{"formula": "(Sr + Ta)-doped rutile TiO2 (8-f.u. cell, Ti sites substituted with 1 Sr and 2 Ta)", "case": "energetically most favorable arrangement found, stress-free monoclinic cell (Cm), referred to ideal rutile axes with a ≤ b", "xc": "r²SCAN+rVV10", "remark": "not checked against measurements; the cell is polar, so this may be a frozen ferroelectric's response; undoped rutile TiO2 comes out much too soft; includes local shifts around the defects", "ionic polarization P_ion (nominal charges) [μC/cm²]": 12.6}
{"formula": "reaction chd* → cyclo[CH2CHCHCHCHCH]* + H* on Ir(111) precovered with 11.6 F per nm²", "case": "1.03 nm² cell, chd: 1,3-cyclohexadiene", "xc": "harmonic transition-state theory on optB88-vdW//rev-vdW-DF2", "remark": "the same calculation in rev-vdW-DF2 missed its lab check on clean surfaces' barriers; any barrier to entering the layer is left out; may be too fast, as any rise to the separated fragments isn't counted", "decadic logarithm of the reactive sticking coefficient at 300 °C in the absence of blocking by the layer": 0.0}
{"formula": "the gas-phase ligand exchange MoCl4 + SiH2Cl2 → MoHCl3 + SiHCl3", "xc": "transition-state theory with Eckart tunneling on ωB97M-V//ωB97X-D3(BJ) (ωB97X-V for some structures)", "remark": "not checked against measurements", "base-10 logarithm of the high-pressure-limit probability of reaction per collision at 100 °C": -17.7, "base-10 logarithm of the high-pressure-limit probability of reaction per collision at 200 °C": -15.1, "base-10 logarithm of the high-pressure-limit probability of reaction per collision at 300 °C": -13.4, "base-10 logarithm of the high-pressure-limit probability of reaction per collision at 400 °C": -12.2}
{"formula": "elementary step HF(ads) + O(ads) → OH(ads) + F(ads) on Rh(211)", "xc": "optB88-vdW//rev-vdW-DF2", "remark": "the same calculation in rev-vdW-DF2 missed its lab check; a lower minimum lies just before the saddle; the top lies below the separated reactants or products", "activation energy Ea (reference: reactants adsorbed separately) [eV]": -0.10}
{"formula": "RuAl(110) + 4.0 S/nm² (adsorbed on the bare surface)", "case": "reaction H2S(g) → S(surface) + H2(g), 1.00 nm² surface cell", "xc": "RPBE//r²SCAN+rVV10", "remark": "r2SCAN+rVV10 missed its lab check; r2SCAN+rVV10's magnetism here may be an artefact", "mean energy change of the reaction on going from zero to this coverage [eV]": -1.74}
{"formula": "amorphous oxide of Ga and Zn in the atomic ratio 5:1", "case": "O atom (bonded to 2 Ga and 1 Zn; 3.84 Å from the defect) at interstitial H (charge +1; as a hydroxyl; nearest metals Ga at 2.5 Å, Ga at 2.5 Å, Zn at 2.5 Å, Zn at 2.5 Å and Ga at 2.6 Å)", "xc": "r2SCAN", "remark": "not checked against measurements; a learned potential made the glass; includes a lasting rearrangement of the glass; without the cell's charged background, about 0.2 eV higher per unit of positive charge; with the core hole its sign may differ", "O 1s XPS binding energy shift (initial-state approximation) referenced to the mean of all O sites in the defect-free film [eV]": -0.60, "defect-induced initial-state shift in the O 1s binding energy of the same atom [eV]": -0.25}
{"formula": "amorphous SiO2 with 4.1 Si-CH3 per nm²", "case": "Xe atom (no bond to the surface) of reacted XeF2 (split into Xe (with no bond to the surface), CH3F (with CH3 from the slab, with no bond to the surface) and F (on Si)), coverage 0.69 per nm²", "xc": "r²SCAN on r²SCAN+rVV10 geometries", "remark": "one small patch, and a learned potential made the glass; other products may be lower", "ground-state QTAIM charge of Xe [e]": 0.02, "Bader charge on Xe in the core-hole state, including the charge of the hole [e]": 0.97, "change in adsorbate Bader electron population from the ground state to the core-hole state (overestimates electron transfer)": 0.06}
{"formula": "isolated Cu adatom on Cu(111) with 0.25 ML of Pt substituted into the surface layer", "xc": "transition-state theory on RPBE with r²SCAN+rVV10's prefactor", "remark": "not checked against measurements; the added element's arrangement is assumed; only a scale, as the barrier is under 3 kT", "hopping rate per path in the easiest direction at 400 °C [s⁻¹]": 1.7e+11}